Computed values

r²SCAN+rVV10 run on monoclinic C₄₀H₁₆Br₂N₈O₂ (space group C2) finished: average net Bader charge per C atom = 0.24 e, average net Bader charge per H atom = 0.17 e, average net Bader charge per O atom = -1.22 e, average net Bader charge per N atom = -1.23 e, average net Bader charge per Br atom = -0.07 e
r²SCAN run on FrReF6 (space group R-3m) finished: average net Bader charge per Fr atom = 0.98 e, average net Bader charge per Re atom = 2.93 e, average net Bader charge per F atom = -0.65 e